DFT results

When a two-dimensional crystal of 1T-PtSe2 (P-3m1, trigonal) (1L) is calculated with MACE-MPA-0 (machine-learned potential) (remark: doubtful: it includes the strain energy of another functional's geometry), the ΔEf is -0.36 eV per atom.

We ran r²SCAN on TiNbRh5Cu2Al5 (P4mm) (remark: doubtful: it includes the strain energy of another functional's geometry) and found that its ΔEf is -0.78 eV per atom.

We ran GGA-PBE on In2GaAlSb4 (Cm) and found that its ΔEf is -0.13 eV per atom.

We ran LDA on CuAlSnO4 (Imma) and found that its ΔEf is -1.86 eV per atom.

We ran PET-MAD-S 1.6 (machine-learned potential) on AlSc2N3 (Immm, orthorhombic) and found that its ΔEf is -1.89 eV per atom.

When TaW (Cmmm) is calculated with AM05 (remark: doubtful: it includes the strain energy of another functional's geometry), the ΔEf is -0.05 eV per atom.

We ran GGA-PBEsol on CdSc2O4 (R3m, rhombohedral) and found that its ΔEf is -2.81 eV per atom.

When SnGeSc2Sb2S8 (C222, orthorhombic) is calculated with GGA-PBE (remark: doubtful: it includes the strain energy of another functional's geometry), the ΔEf is -0.72 eV per atom.

We ran GGA-PBEsol on a sheet of WMoS2O2 and found that its ΔEf is -1.43 eV per atom.

When TaAs (I4_1md, tetragonal) is calculated with PET-OMat-S (machine-learned potential), the ΔEf is -0.52 eV per atom.

When Ti3W2Si3 (P6_3/mcm, hexagonal) is calculated with PW91 (remark: doubtful: it includes the strain energy of another functional's geometry), the ΔEf is -0.55 eV per atom.

We ran PBE+D3(BJ) on In6Al5GaS6Se6 (P31m) and found that its ΔEf is -0.62 eV per atom.

When NaPtInPb (F-43m, cubic) is calculated with LDA (remark: doubtful: it includes the strain energy of another functional's geometry), the ΔEf is -0.23 eV per atom.

We ran GGA-PBE on TiMoSi4 (F222, orthorhombic) (remark: doubtful: it includes the strain energy of another functional's geometry) and found that its ΔEf is -0.50 eV per atom.

We ran r²SCAN+D3(BJ) on InGa2Se3 (Cm, monoclinic) and found that its ΔEf is -0.65 eV per atom.

We ran SevenNet-0 (machine-learned potential) on alpha-SnO (P4/nmm, tetragonal) (remark: doubtful: it includes the strain energy of another functional's geometry) and found that its ΔEf is -1.31 eV per atom. Experimentally, it has a formation enthalpy of -285.8 kJ/mol (romarchite).

When beta-Sn3N4 (P6_3/m, hexagonal) is calculated with GGA-PBEsol, the ΔEf is 0.21 eV per atom.

When Mo2SeTe3 (Pmm2) is calculated with GGA-PBE (remark: doubtful: it includes the strain energy of another functional's geometry), the ΔEf is -0.29 eV per atom.

We ran LDA on NiCuAl (I4mm, tetragonal) (remark: doubtful: it includes the strain energy of another functional's geometry) and found that its ΔEf is -0.37 eV per atom.

When KRb3Se2Br6Cl6 (R3m, rhombohedral) is calculated with PBE+D3 (remark: doubtful: it includes the strain energy of another functional's geometry), the ΔEf is -1.50 eV per atom.

We ran LDA on a two-dimensional crystal of GeSb2Se4 (R3m, rhombohedral) (1L) and found that its ΔEf is -0.17 eV per atom.

When ZrPbO4 (I4_1/amd, tetragonal) is calculated with GGA-PBEsol, the ΔEf is -2.02 eV per atom.

We ran PET-OMAD-S (machine-learned potential) on a two-dimensional crystal of Mo4SeS5Te2 and found that its ΔEf is -0.74 eV per atom.

When LuOs2Si2 (I4/mmm, tetragonal) is calculated with PET-OMAD-S (machine-learned potential), the ΔEf is -0.64 eV per atom.